Simulation summary

Formula, System, Theory, Remark, Nuclear quadrupole interaction constant C_Q(¹¹⁵In) [MHz]
amorphous oxide of In and Zn in the atomic ratio 2:1, "In atom (bonded to 6 O at 2.08 to 2.35 Å), no defects, quench #8", r2SCAN with semicore states, "such values missed their lab check, which had only other elements; a learned potential made the glass", -86
amorphous In₂O₃, "In atom (bonded to 5 O and 1 H; to 6 O without the defect; 2.40 Å from the defect) at interstitial H (charge -1; as H on metal; nearest metals In at 2.1 Å, In at 2.2 Å, In at 2.4 Å, In at 2.5 Å and In at 3.2 Å)", HSE06 on r2SCAN geometries, "such values missed their lab check, which had only other elements; a learned potential made the glass; usually not the lowest form at this charge; includes a lasting rearrangement of the glass", 151